Computed values

1. hexagonal tantalum(III) nitride (P-6m2, no. 187), unsupported 1.01-nm-thick nanosheet with (0001) faces, made, 7 atomic planes, top and bottom surfaces terminated by tantalum: PBEsol on rescaled r2SCAN geometries (remark: functionals differ widely on its moments) density of states at the Fermi level 0.409 states/(eV atom)
2. I_Ta defect 4.0 Å beneath the Al-terminated (110) surface of Al3Ta, optimized geometry has I off its nominal site: rev-vdW-DF2 (remark: this method missed its lab check on pure metals; a host atom moved far off its site) substitution energy ΔE_sub (I source: HI gas minus 0.5 H2, Ta sink: solid Ta) 4.11 eV
3. hydroxylated anatase TiO2(001), with 4.7 terminal OH per nm², etch step *Ti + *OH + HF(g) + HF(g) → *Ti-F + HF(g) + H2O(g) (HF turning OH into H2O, with a second HF as the proton's relay), 1.28 nm² cell: transition-state theory on rev-vdW-DF2//r2SCAN+rVV10 (remark: not checked against measurements; the products lie above the transition state) log10 of the first-order rate constant in s⁻¹ for reaction of the adsorbed reactant at 25 °C 5.3, log10 of the first-order rate constant in s⁻¹ for reaction of the adsorbed reactant at 250 °C 8.0, log10 of the first-order rate constant in s⁻¹ for reaction of the adsorbed reactant at 600 °C 9.4
4. polar orthorhombic (Pca21) Hf0.5Zr0.5O2 with Gd on 12.5% of the cation sites, Ce on 6.25% of the cation sites and compensating vacancies on 3.12% of the O sites, stress-free, one quasi-random Hf13Zr13Gd4Ce2O62 cell, lowest unconstrained path found for polarization reversal in 32 formula units: r2SCAN+rVV10 (remark: not checked against measurements; the polar phase is strongly distorted; a more distorted form of the stress-free polar phase is lower) barrier height for polarization switching 76.1 meV per formula unit
5. fluorinated β-Ga2O3(010), with 11.6 F per nm², reaction Ga(NMe2)2* + F* + HNMe2(g) → Ga(NMe2)3* + HF(g) at a top Ga atom (originally bonded to 3 F and 2 O), 1.37 nm² cell: HSE06-D3(BJ)//r2SCAN+rVV10 (remark: not checked against measurements; a state may be metastable; the surface is metastable, as it has a lower form) energy of reaction for ligand uptake 0.54 eV
6. tetragonal (P42/nmc) ZrO2 with In on 12.5% of the cation sites and compensating vacancies on 3.12% of the O sites, stress-free, one quasi-random Zr28In4O62 cell: HSE06 (remark: not checked against measurements) calculated band-gap energy (counting any defect levels) 4.9 eV
7. H-transfer step from adsorbed CH3C(C)O to the Ru(10-15) surface, CH3C(C)O* → CH2C(C)O* + H*: harmonic transition-state theory on optB88-vdW//rev-vdW-DF2 (remark: the same calculation in rev-vdW-DF2 missed its lab check on barriers) log10 of the forward rate coefficient in s⁻¹ at 200 °C 9.4, log10 of the forward rate coefficient in s⁻¹ at 300 °C 9.9, log10 of the forward rate coefficient in s⁻¹ at 400 °C 10.3, base-10 logarithm of the per-site reverse rate constant in s⁻¹ at 300 °C and unit coverages 6.7
8. bare Co(0001), ordered monolayer of the amine C6H7N (R-NH2 → RNH2*, R = phenyl), 3.81 molecules per nm², 2 per cell: optB88-vdW on rev-vdW-DF2 geometries (remark: not checked against measurements; noisy by about 0.05 eV) work function of the unfunctionalized surface 5.24 eV
9. interstitial H in amorphous Ga-Zn oxide (Ga:Zn = 1:1), 162-atom sample no. 8: DD-PBE0 (remark: a learned potential made the glass; the activation energy is too high, to judge by measurements) percolation barrier for migration, referenced to the deepest site, charge +1 1.31 eV
10. freestanding (101)-oriented tetragonal ZrO2 (P42/nmc) thin film with a thickness of 6 cation layers, indexed on a 3.6 × 3.6 × 5.2 Å cell, bare, doped with 1 Ti for Zr per 45 Å² cell, dopants in the outermost cation layer: PBEsol on r2SCAN+rVV10 geometries (remark: not checked against measurements) solution energy E_sol referenced to rutile-phase TiO2 and monoclinic ZrO2 0.190 eV per Ti, Δ(E_vac,near − E_vac,far) on doping (faces near to and far from the dopants) -0.10 eV
11. gas-phase dissociative ionization e⁻ + YMe3 → YMe2⁺ + CH3 + 2 e⁻: ωB97M-V//ωB97X-D3(BJ) (remark: not checked against measurements) thermochemical threshold at 0 K 8.56 eV
12. 4H-carborundum, Al_C defect, most stable configuration of each charge state: HSE06 (remark: the same atoms are lower as another defect; its two charges lie on unlike sites or axes; not checked against measurements) (-/0) defect level above the top of the valence band 1.88 eV, ∂(ε(0/-1) − E_VBM)/∂P 9 meV/GPa, pressure coefficient of the energy separation from the (0/-1) level up to the CBM -7 meV/GPa [measured: SiC (4H, P63mc): defect level above the valence band 220 meV (for Al, acceptor, average)]
13. AlN:Ga (66.7 cat%), layered hexagonal structure with the layers fixed flat, fully relaxed, single Ga32Al16N48 SQS: PBEsol a lattice parameter 3.304 Å, unit-cell parameter c 4.532 Å
14. interstitial F at the Σ11 (113)[1-10] symmetric tilt grain boundary in L12 Al3Sc, area per solute atom of 1.11 nm²: r2SCAN (remark: not checked against measurements) Δ(2γ_int) per solute atom in the Rice-Wang model, solute in the as-cleaved position (negative = embrittling) -1.51 eV, areal change in separation energy caused by the solute, with no solute rearrangement to other sites on the fracture surface -0.22 J/m2, interstitial free-surface segregation energy relative to bulk Al3Sc, solute left where the cleavage places it (negative when bound) -2.84 eV
15. gaseous MoCpMe, name: (cyclopentadienyl)(methyl)molybdenum: binary-encounter-Bethe (BEB) theory on Hartree-Fock orbitals with an ωB97M-V threshold (remark: not checked against measurements; Hartree-Fock's electronic state may differ from DFT's) peak electron-impact total ionization cross section (TICS) 19.9 Å², electron energy E_max at peak ionization cross section 70 eV
16. amorphous phase of La2Si2O7, reaction La-O + HF → La-F + H-O of one molecule with one La-O bond, for one 2.51 Å La–O linkage taken as typical, its attacked La having 7 bonds to O and its outgoing O having 1 to Si and 2 to La, at 97° and 136° to the linkage: r2SCAN+rVV10 (remark: a learned potential made the glass) calculated supercell bandgap at the Γ point prior to insertion of the molecule 4.90 eV
17. aluminium nitride, C_i defect, total magnetization (μB): 0 for q = +2, 1 for q = +1, metastable minimum for q = +2: DD-r2SCAN (remark: the carrier changes its orbital on the way; one vibration describes it poorly; such barriers missed their lab check, and real ones can be far lower) Marcus barrier for hole capture in charge state +1 0.17 eV
18. amorphous InGaZnO_x (In/Ga/Zn molar ratio 1/1/4), O atom (bonded to 1 In and 3 Zn; 3.26 Å from the defect) at an O vacancy (charge 0; the missing O was bonded to 1 In, 1 Ga and 1 Zn; nearest metals Ga at 1.4 Å, Zn at 1.5 Å, In at 2.8 Å, Ga at 3.3 Å and Zn at 3.5 Å): LAK on r2SCAN geometries (remark: such values missed their lab check; a learned potential made the glass) NQCC C_Q for ¹⁷O -2.58 MHz
19. polar orthorhombic (Pca21) ZrO2 with In on 6.25% of the cation sites and compensating vacancies on 1.56% of the O sites, fully relaxed, single Zr30In2O63 SQS: HSE06 (remark: not checked against measurements) calculated band-gap energy (counting any defect levels) 5.0 eV
20. amorphous InGaZnO4 surface with an OH density of 6.9 nm⁻², HfCl4 adsorbed, 1.16 nm² of surface per supercell: r2SCAN+rVV10 (remark: includes a rearrangement of the surface; one patch of a glass that a learned potential made; the adsorbed molecule has a nearly broken bond; the slab has a lower form) dipole moment change per cell upon adsorption (positive end outward = positive) -0.52 e Å, zero-point energy (ZPE) contribution to the adsorption energy 0.06 eV, entropy of adsorption in the harmonic approximation at 250 °C and 1 bar -207 J/(mol K)
21. the aqueous cleavage of the Si-O bond of Si(OH)3-OAl(OH)2(H2O) (a cluster model of a silicate of Al) by HF, 3 further explicit waters, etchant at 1 mol/L, associative path: ωB97M-V/SMD//B3LYP-D4 (remark: this method missed its lab check; the metal has fewer neighbors than in many solids, so may react far more easily than its film; the metal may hold too few waters; forms with a further bridge, which can be much lower, were left out) Gibbs free energy barrier at 25 °C (largest rise from the reactants or any preceding minimum) 58.1 kJ mol⁻¹, log10(k_Eyring/s⁻¹) per bond at 25 °C with 1 mol/L etchant 2.6
22. freestanding Hf0.5Zr0.5O2 membrane with (011) faces and 8 cation layers, derived from the polar oIII polymorph (Pca2_1), polar axis c, Hf and Zr in alternate planes, with 1 × (O replaced by N on the positive face and H⁺ added on the negative face) per 37 Å² cell: LDA on r2SCAN+rVV10 geometries (remark: not checked against measurements; sensitive to the arrangement of H) vacuum level on the side the polarization points toward minus that on the opposite side 0.26 eV
23. amorphous HfO2 surface with an OH density of 6.7 nm⁻², reaction O-H* + Ru(EtCp)2 → O-Ru(EtCp)* + EtCpH (Ru(EtCp)2 = bis(ethylcyclopentadienyl)ruthenium) at a full inhibitor layer of acetylacetone (enol) (bound by Hacac + OH* → C5H7O2* + H2O; 3.3 per nm²), less one molecule per cell,, 10 Pa gas pressure, 1.19 nm² cell: transition-state theory on r2SCAN+rVV10 (remark: not checked against measurements; a higher saddle may lie on the way; crowded by its periodic images; from a constrained structure, not a true saddle; one patch of a glass that a learned potential made; with estimated vibrations) Arrhenius activation energy E_a with the adsorbed state as initial state, T = 250 °C 3.02 eV, log10 of the prefactor of the reaction from the adsorbed state in s⁻¹ at 250 °C 12.5, log10(k/s⁻¹) from the adsorbed state at 250 °C -16.6
24. bare W(110), surface W atom (bonded to 10 W, and to 2 C and Ru of the adsorbate; 0.1 Å above the adsorbate-free surface's top heavy atom) beside intact adsorbed (2,4-dimethylpentadienyl)(ethylcyclopentadienyl)ruthenium, coverage 0.88 per nm²: r2SCAN+rVV10 (remark: partly dissociated, with a bond stretched by over 18%) shortest W–W bond length 2.71 Å, largest bond length d(W–W) 3.23 Å, smallest r(W–C) to the adsorbed species 2.23 Å, d_max(W–C_ads) 2.27 Å, W–Ru(ads) bond length 2.80 Å